Computed values

HSE06 gives a substitutional Cu impurity at the Ge site (Cu_Ge) in orthorhombic Cd₂GeAs₄ (Pnma, #62) (1 of 4 replaced) (remark: doubtful) a substitution energy of 2.02 eV.
r²SCAN gives a substitutional Au impurity at the Zn site (Au_Zn) in monoclinic ordered ZnSnAs₁.₅Sb₀.₅ (C2, #5) (1 of 8 replaced) a substitution energy of 1.01 eV.
r²SCAN predicts that Si substituting for Ga in AuCu2GaTe4 (I-42m) (1 in 4) has a substitution energy of 0.68 eV.
PBEsol gives Sb substituting for Te (next to 1 Be) in BeCd4Te5 (Cm) (1 in 15) a substitution energy of 1.51 eV.